Computed values

| compound | symmetry | system | method | remark | result |
|---|---|---|---|---|---|
| zinc-blende InP | F-43m | Be on In's site next to O on P's site, charge +2, atom: P with 1 O at 1.61 Å and 3 In at 2.55 to 2.60 Å, 1.6 Å from the defect | HSE06 ΔSCF on r2SCAN geometries | such values missed their lab check, which had only other elements; one k-point can split like atoms by about 0.3 eV | core-level P 2p binding-energy shift (relative to the perfect crystal) 1.76 eV |
| zinc-blende Si0.5Ge0.5 | F-43m, #216 | P substituting for Ge neighboring Sb substituting for Si, an ordered alloy, charge 0, atom: P with 3 Si at 2.26 to 2.27 Å, part of the defect | PBEsol ΔSCF on r2SCAN geometries | such values missed their lab check, which had only other elements; one k-point can split like atoms by about 0.3 eV | core-level P 2p binding-energy shift (relative to P on Ge's site at charge +1) -1.51 eV |